DFT results

bare Ru(0001), reaction SiMe3(NEt2) → C7H18NSi* + H* (by C-H scission; SiMe3(NEt2) = (diethylamino)trimethylsilane), 1.01 nm² cell, gas at 10 Pa | transition-state theory on r2SCAN+rVV10 (remark: this method missed its lab check on sticking probabilities) | Arrhenius activation energy of the surface reaction starting from the adsorbed state at 250 °C 0.23 eV | log10 of the frequency factor for reaction of the adsorbed molecule in s⁻¹ at 250 °C 11.9 | decadic logarithm of the rate coefficient in s⁻¹ for reaction out of the adsorbed state at 250 °C 9.7 | lg(k_rev/s⁻¹), T = 250 °C 2.7 | log10 of the reaction probability per surface collision at 250 °C 0.0
a-Al2O3 slab with 7.2 surface OH per nm², reaction [C6H5S]* + Mo(CO)6 → [C6H5S]Mo(CO)5* + CO at a full inhibitor layer of benzenethiol (bound by PhSH + OH* → C6H5S* + H2O; 2.7 per nm²), less one molecule per cell,, lateral cell area 1.11 nm², under 10 Pa of gas | transition-state theory on HSE06-D3(BJ)//r2SCAN+rVV10 (remark: not checked against measurements; one patch of a glass that a learned potential made; the slab has a lower form; with estimated vibrations) | Arrhenius activation energy of the surface reaction starting from the adsorbed state at 250 °C 1.07 eV | decadic logarithm of the rate coefficient in s⁻¹ for reaction out of the adsorbed state at 250 °C 2.8 | lg(k_rev/s⁻¹), T = 250 °C 5.8 | log10 of the reaction probability per surface collision at 250 °C -8.2
bare W(110), reaction Ru(EtCp)2 → C14H17Ru* + H* (by C-H scission; Ru(EtCp)2 = bis(ethylcyclopentadienyl)ruthenium) at a full inhibitor layer of butylphosphonic acid (bound by BuPO3H2 → PC4H10O3* + ½ H2; 5.4 per nm²), 1.48 nm² cell, gas at 10 Pa | transition-state theory on r2SCAN+rVV10 (remark: not checked against measurements; a structure isn't fully relaxed; from a constrained structure, not a true saddle; the inhibitors move aside, over an unknown barrier; with estimated vibrations) | Arrhenius activation energy of the surface reaction starting from the adsorbed state at 250 °C 5.81 eV | log10 of the frequency factor for reaction of the adsorbed molecule in s⁻¹ at 250 °C 12.6 | decadic logarithm of the rate coefficient in s⁻¹ for reaction out of the adsorbed state at 250 °C -43.4 | log10 of the reaction probability per surface collision at 250 °C -57.0
a-SiO2 slab with 4.1 surface OH per nm², reaction [C4H9O3P]H* + Ru(EtCp)2 → [C4H9O3P]Ru(EtCp)* + EtCpH (Ru(EtCp)2 = bis(ethylcyclopentadienyl)ruthenium) at a full inhibitor layer of butylphosphonic acid (bound by BuPO3H2 + OH* → PC4H10O3* + H2O; 3.4 per nm²), lateral cell area 1.45 nm², under 10 Pa of gas | transition-state theory on HSE06-D3(BJ)//r2SCAN+rVV10 (remark: not checked against measurements; an upper limit; from a constrained structure, not a true saddle; one patch of a glass that a learned potential made; the slab has a lower form; with estimated vibrations) | Arrhenius activation energy of the surface reaction starting from the adsorbed state at 250 °C 3.21 eV | decadic logarithm of the rate coefficient in s⁻¹ for reaction out of the adsorbed state at 250 °C -19.8 | lg(k_rev/s⁻¹), T = 250 °C 1.1 | log10 of the reaction probability per surface collision at 250 °C -31.9
clean Cu(111), reaction C2H5* + H2O → C2H6 + OH* at a full inhibitor layer of iodoethane (bound by EtI → C2H5* + I*; 2.7 per nm²), lateral cell area 1.48 nm², under 10 Pa of gas | transition-state theory on r2SCAN+rVV10 (remark: this method missed its lab check on layers' densities and losses) | Arrhenius activation energy of the surface reaction starting from the adsorbed state at 250 °C 0.46 eV | log10 of the frequency factor for reaction of the adsorbed molecule in s⁻¹ at 250 °C 12.5 | decadic logarithm of the rate coefficient in s⁻¹ for reaction out of the adsorbed state at 250 °C 8.1 | lg(k_rev/s⁻¹), T = 250 °C -3.3 | Arrhenius activation energy for product desorption into the gas phase at 250 °C 0.28 eV | log10 of the pre-exponential of the product desorption step in s⁻¹ at 250 °C 14.1
Si(100)-(2×1), with one H on each dimer atom, reaction Ru(cymene)(chd) → Ru(cymene)* + chd (Ru(cymene)(chd) = (1,3-cyclohexadiene)(p-cymene)ruthenium), 1.18 nm² cell, gas at 10 Pa | transition-state theory on optB88-vdW//r2SCAN+rVV10 (remark: r2SCAN+rVV10 missed its lab check on sticking probabilities; a lower path may exist; crowded by its periodic images) | Arrhenius activation energy of the surface reaction starting from the adsorbed state at 250 °C 1.36 eV | decadic logarithm of the rate coefficient in s⁻¹ for reaction out of the adsorbed state at 250 °C -0.1 | log10 of the reaction probability per surface collision at 250 °C -9.5
a-Si3N4 with 4.3 NH2/nm² and 4.3 NH/nm², reaction [C5H7O2]* + Ru(chd)(CO)3 → [C5H7O2]Ru(chd)(CO)2* + CO (Ru(chd)(CO)3 = tricarbonyl(1,3-cyclohexadiene)ruthenium) at a full inhibitor layer of acetylacetone (enol) (bound by Hacac + NH2* → C5H7O2* + NH3; 3.4 per nm²), less one molecule per cell,, lateral cell area 1.16 nm², under 10 Pa of gas | transition-state theory on optB88-vdW//r2SCAN+rVV10 (remark: not checked against measurements; a lower path may exist; from a constrained structure, not a true saddle; its edge-sharing tetrahedra may be unusually reactive; one patch of a glass that a learned potential made; the slab has a lower form; with estimated vibrations) | Arrhenius activation energy of the surface reaction starting from the adsorbed state at 250 °C 1.83 eV | decadic logarithm of the rate coefficient in s⁻¹ for reaction out of the adsorbed state at 250 °C -4.2 | lg(k_rev/s⁻¹), T = 250 °C 9.2 | log10 of the reaction probability per surface collision at 250 °C -13.9
clean Mo(110), reaction Hf(NMe2)4 → C8H23HfN4* + H* (by C-H scission; Hf(NMe2)4 = tetrakis(dimethylamido)hafnium) at a full inhibitor layer of butanal (bound by butanal → C4H7O* + ½ H2; 5.9 per nm²), less one molecule per cell,, lateral cell area 1.54 nm², under 10 Pa of gas | transition-state theory on optB88-vdW//r2SCAN+rVV10 (remark: not checked against measurements; with estimated vibrations) | Arrhenius activation energy of the surface reaction starting from the adsorbed state at 250 °C 2.00 eV | decadic logarithm of the rate coefficient in s⁻¹ for reaction out of the adsorbed state at 250 °C -10.2 | log10 of the reaction probability per surface collision at 250 °C -21.3
a-HfO2 slab with 6.7 surface OH per nm², reaction O-H* + HfCl4 → O-HfCl3* + HCl at a full inhibitor layer of (dimethylamino)trimethylsilane (bound by SiMe3(NMe2) + H* → SiC3H9* + C2H7N; 2.5 per nm²), less one molecule per cell,, lateral cell area 1.19 nm², under 10 Pa of gas | transition-state theory on optB88-vdW//r2SCAN+rVV10 (remark: not checked against measurements; from a constrained structure, not a true saddle; one patch of a glass that a learned potential made; the products lie above the transition state; with estimated vibrations) | Arrhenius activation energy of the surface reaction starting from the adsorbed state at 250 °C 1.34 eV | decadic logarithm of the rate coefficient in s⁻¹ for reaction out of the adsorbed state at 250 °C 0.2 | log10 of the reaction probability per surface collision at 250 °C 0.0
clean TiN (100) facet, reaction [C2H3O2]* + Zr(NMe2)4 → NMe2* + [C2H3O2]Zr(NMe2)3* (Zr(NMe2)4 = tetrakis(dimethylamido)zirconium) at a full inhibitor layer of acetic acid (bound by AcOH → C2H3O2* + ½ H2; 5.6 per nm²), less one molecule per cell,, lateral cell area 1.78 nm², under 10 Pa of gas | transition-state theory on rev-vdW-DF2//r2SCAN+rVV10 (remark: not checked against measurements; from a constrained structure, not a true saddle; its electronic state is in doubt; the top may be a constrained point on the way into the layer; with estimated vibrations) | Arrhenius activation energy of the surface reaction starting from the adsorbed state at 250 °C 0.69 eV | decadic logarithm of the rate coefficient in s⁻¹ for reaction out of the adsorbed state at 250 °C 0.8 | log10 of the forward rate per site in s⁻¹ at 250 °C, ignoring the reverse reaction -5.6